{"formula": "orthorhombic K₂ZnH₂O", "sg": "Cmcm, No. 63", "xc": "HSE", "calculated least direct gap [eV]": 4.22}